Computed values

the reaction CH3CH(CH)NC(CH3)N* + O* → CH3CH(C)NC(CH3)N* + OH* on Co(0001) by optB88-vdW//rev-vdW-DF2 (remark: not checked against measurements) => reaction energy relative to isolated adsorbed species, without coadsorbate interactions 0.05 eV
gas-phase dissociative attachment (e + TaCl(OH) → OH + TaCl⁻) by CCSD(T)//ωB97X-D3(BJ) (remark: not checked against measurements; includes a large, rough spin-orbit shift; a ground state's spin is unsure) => thermochemical threshold at 0 K 4.41 eV
monoclinic ZrO₂, Si at the Zr position, charge +1, spin 1/2, about C1 symmetry, nucleus: O with 2 Zr at 2.08 to 2.12 Å and 1 O at 2.38 Å, with the most spin by HSE06 => PAW-sphere p spin population of the atom 0.660 electrons
single tungsten adatom on the (310) surface of body-centered cubic tungsten, bulk-terminated surface by PBEsol (remark: not checked against measurements) => formation energy, with the bulk as the reference state 0.33 eV
gaseous V(OH), name: hydroxovanadium by binary-encounter-Bethe (BEB) theory on Hartree-Fock orbitals with an ωB97M-V threshold (remark: not checked against measurements; Hartree-Fock's electronic state may differ from DFT's) => electron-impact ionisation rate coefficient for Maxwellian electrons at kT = 2 eV 8.7e-16 m³/s, electron-impact ionisation rate coefficient for Maxwellian electrons at kT = 3 eV 3.9e-15 m³/s, electron-impact ionisation rate coefficient for Maxwellian electrons at kT = 5 eV 1.5e-14 m³/s, electron-impact ionisation rate coefficient for Maxwellian electrons at kT = 10 eV 5.5e-14 m³/s
amorphous SiO₂ with 4.1 OH per 100 Å² of surface, tricarbonyl(trimethylenemethane)ruthenium adsorbed on a full inhibitor layer of butyltrihydroxysilane (bound by Si(nBu)(OH)3 + H* → SiC4H11O2* + H2O; 2.8 per nm²), 1.45 nm² periodic slab, gas held at 10 Pa by transition-state theory on ωB97M-V//r2SCAN+rVV10 (remark: not checked against measurements; one patch of a glass that a learned potential made; the slab has a lower form; with estimated vibrations) => log10 of the equilibrium fractional coverage of the molecular (non-dissociated) precursor state at 250 °C, ignoring its reactions -7.1
dissociation of adsorbed SiI₃ into SiI₂* and I* on Si-terminated NbSi₂(101̄2) by harmonic transition-state theory on optB88-vdW//rev-vdW-DF2 (remark: the same calculation in rev-vdW-DF2 missed its lab check on barriers) => log10 of the forward rate coefficient in s⁻¹ at 200 °C 11.8, log10 of the forward rate coefficient in s⁻¹ at 300 °C 11.9, log10 of the forward rate coefficient in s⁻¹ at 400 °C 12.0
p(2×2) buckled-dimer reconstruction of clean Si(100), etch step XeF2(g) → 2 F (each on 1 Si) + Xe (near the surface, with no covalent bond to it) (XeF2 breaking its Xe-F bond), periodic slab with a lateral area of 1.18 nm² by r2SCAN+rVV10 (remark: its k-points omit Γ, so the gap may be too wide) => vacuum-referenced highest occupied eigenvalue of the slab prior to the step -5.35 eV, lowest unoccupied orbital energy of the initial slab on the absolute vacuum scale -4.90 eV
reduced-density amorphous InGaZnO₄ (ρ = 5.53 g cm⁻³), O atom (bonded to 1 In and 3 Zn; 2.30 Å from the defect) at an O vacancy (charge 0; the missing O was bonded to 1 In, 1 Ga and 2 Zn; nearest metals In at 1.9 Å, Zn at 2.0 Å, Zn at 2.2 Å, Ga at 2.3 Å and Zn at 3.6 Å) by r²SCAN (remark: not checked against measurements; a learned potential made the glass; with the core hole its sign may differ) => ΔE_B(O 1s, initial state) with respect to the pristine-film O average 0.59 eV, initial-state O 1s core-level shift (CLS) from the same atom's binding energy in the pristine structure 0.56 eV
cleavage of the Si–Ge bond by HF in water for the SiH₂(OH)-Ge(GeH₃)₃ cluster model of SiGe, explicit solvation by 3 further H2O, 1 mol dm⁻³ etchant, by an associative mechanism by ωB97M-V/C-PCM//B3LYP-D4 (remark: this method missed its lab check) => ΔG(separated reactants → reactant complex) at 25 °C 31.5 kJ mol⁻¹, Gibbs activation energy ΔG‡ of TS1 measured from the separate reactants (2 H transfers with formation of the Si-F bond, 25 °C) 69.8 kJ mol⁻¹, ΔG(INT1, adduct) at 25 °C relative to separated reactants 68.6 kJ mol⁻¹, G_rel of intermediate 2 after bond scission and attachment of a new group to the center (25 °C, reference: separated reactants) 44.3 kJ mol⁻¹, Gibbs energy ΔG of transition state 3 (hydrogen transfer step) with respect to infinitely separated reactants at 25 °C 41.9 kJ mol⁻¹, G(product complex) − G(separated reactants) at 25 °C -59.0 kJ mol⁻¹
post-reaction complex of the ligand exchange IrF₆ + AlH₃ → IrHF₅ + AlH₂F in the gas phase, quartet state by PBE0-D3(BJ)//ωB97X-D3(BJ) (remark: not checked against measurements; a structure keeps a stray imaginary mode; strong spin-orbit coupling is left out) => H(298 K) − ΣH(free reactants, 298 K) -469.9 kJ mol⁻¹
free-standing (001) slab of polar orthorhombic (Pca21) HfO₂ with 6 cation layers, c as the polar axis, each termination takes up 4 H₂O per cell of area 26 Å², terminations named for their as-cleaved polarity by one-shot HSE06 on r2SCAN+rVV10 orbitals and geometries (remark: not checked against measurements; the film left that phase as it relaxed, and what it became depends on the search) => surface excess energy per unit area relative to the parent crystal and gaseous H₂O at 0 K, averaged over both sides -0.791 J m⁻², energy above the monoclinic bulk (space group P21/c), with H₂O referenced to the free molecule at 0 K -143.8 meV per cation
Ni(C2H5)Cl adsorbed on Al/Ni-terminated NiAl(110) by rev-vdW-DF2 (remark: this method missed its lab check) => formation energy referenced to solid Ni and gas-phase CH₄, HCl and H₂ 0.53 eV
CH₂NH₂(ads) → CHNH₂(ads) + H(ads) on Si-terminated IrSi(011) (axes b < a < c) by rev-vdW-DF2 (remark: not checked against measurements) => reaction energy relative to isolated adsorbed species, without coadsorbate interactions 0.27 eV
clean Cu(111) surface, dichlorobis(cyclopentadienyl)hafnium adsorbed, lateral cell area: 0.88 nm² by transition-state theory on optB88-vdW//r2SCAN+rVV10 (remark: not checked against measurements) => activation energy of non-dissociative desorption at 250 °C (Arrhenius) 0.84 eV, log10 of the molecular desorption rate constant in s⁻¹ at 150 °C 7.2, log10 of the molecular desorption rate constant in s⁻¹ at 250 °C 9.1, log10 of the molecular desorption rate constant in s⁻¹ at 350 °C 10.4, log10 of the molecular desorption rate constant in s⁻¹ at 450 °C 11.3
Ru(0001): cyclo[CH₂CH₂CH₂CH₂CH₂CH]* → cyclo[CH₂CH₂CH₂CH₂CHCH]* + H* by RPBE//rev-vdW-DF2 (remark: not checked against measurements) => reaction energy relative to isolated adsorbed species, without coadsorbate interactions -0.24 eV
hexagonal Os (space group P6₃/mmc, No. 194), freestanding nanowire (growth direction [21̄1̄0], diameter 1.53 nm), longitudinal transport at 300 K, 36 atoms per period by PBEsol + non-self-consistent spin-orbit coupling on rescaled r2SCAN geometries (remark: not checked against measurements) => ballistic conductance G_b 31.0 G₀, ballistic conductance per unit area 1.31 ×10¹⁵ S/m², bulk-normalized ballistic conductance per area 1.16, electrical conductivity normalized to the bulk value for the same constant relaxation time 0.779
otherwise H-saturated 4H-SiC(0001̄), reaction CH3Cl(g) → CH3* + Cl* (dissociative adsorption) at two neighbouring top atoms (bare C and bare C), 0.98 nm² slab cell by r2SCAN+rVV10 (remark: not checked against measurements) => ΔE_ads before reaction (negative if bound) -0.28 eV, energy of reaction, from isolated reactants to product -3.48 eV
cubic GaSb, Zn at the Ga position, net charge -1 per defect, number density 1 x 10^20/cm^3, scattering by free charge carriers excluded by HSE06 (partly with r2SCAN force constants) + T-matrix and Boltzmann transport (remark: the same calculation in r2SCAN missed its lab check on dopants that give free carriers; the defect's scattering is probably a little low) => average defect scattering rate of 0.5 THz phonons from the force-constant difference alone 0.0095 ns⁻¹, average defect scattering rate of 1 THz phonons from the force-constant difference alone 0.22 ns⁻¹, average defect scattering rate of 1.5 THz phonons from the force-constant difference alone 4.6 ns⁻¹, average defect scattering rate of 2 THz phonons from the force-constant difference alone 12 ns⁻¹, average defect scattering rate of 3 THz phonons from the force-constant difference alone 1.7 ns⁻¹
breaking of the Zr-O bond in a cluster model of ZrO₂, Zr(OH)₂F-OZr(OH)₃, on reaction with OH⁻ in the aqueous phase, extra explicit H2O: 3, etchant: 1 mol/L, reaction type: hydrolysis by PBE0-D3(BJ)/SMD//B3LYP-D4 (remark: this method missed its lab check; the change with temperature is unreliable; the metal has fewer neighbors than in many solids, so may react far more easily than its film; the metal may hold too few waters; ωB97M-V's barriers on metals are below measured ones; forms with a further bridge, which can be much lower, were left out) => log10 of the per-bond transition state theory rate in s⁻¹ at 80 °C in 1 M etchant 5.7
H₃O⁺-mediated Si–Ge bond hydrolysis in SiH₂(GeH₃)–GeH₃ (SiGe cluster model) in aqueous solution, direct reaction in 1 M etchant without forming an adduct, 3 extra explicit solvent waters by PBE0-D3(BJ)/SMD//B3LYP-D4 (remark: this method missed its lab check; probably too high, as the hydronium must stay beside the bond; ωB97M-V's barriers for Ge and SiGe are far above those from measured etch rates) => Gibbs free energy barrier at 25 °C (largest rise from the reactants or any preceding minimum) 163.1 kJ mol⁻¹, log10 of the per-bond transition state theory rate in s⁻¹ at 25 °C in 1 M etchant -15.8
orthorhombic RhSi (space group Pnma, No. 62), Si lattice sites left vacant at random, concentration 6% on the silicon sublattice, 3.0 per 100 sites overall, frozen ions, orientationally averaged by LDA + Kubo-Greenwood on PBEsol geometries (remark: not checked against measurements; may be somewhat high, as the method gives the perfect crystal a resistivity too; the host has few or slow carriers, so it may be off severalfold) => residual resistivity ρ_0 152 μΩ-cm, residual resistivity per unit defect concentration 51 μΩ cm per % of sites
wurtzite AlN (space group P63mc), interstitial W by HSE06 (remark: a lower state may be missing; spin-orbit coupling matters here, and is left out; less sure for a partly filled d or f shell; the host's gap may be too narrow; this method missed its lab check) => (3+/2+) thermodynamic transition level above the valence band edge 2.14 eV, (3+/2+) thermodynamic transition level below the conduction band edge 3.46 eV, (2+/+) thermodynamic transition level above the valence band edge 2.96 eV, (2+/+) thermodynamic transition level below the conduction band edge 2.63 eV, (+/0) thermodynamic transition level above the valence band edge 3.80 eV, (+/0) thermodynamic transition level below the conduction band edge 1.79 eV
conversion of B(OH)₃ and H₂O₂ to H₂O and B(OH)₂(OOH) in an aqueous medium, purely implicit solvation in pure water, undissociated molecules at 1 M by ωB97M-V/C-PCM//B3LYP-D4 (remark: checked against only a few measurements) => ΔG_rxn at 25 °C 15.8 kJ mol⁻¹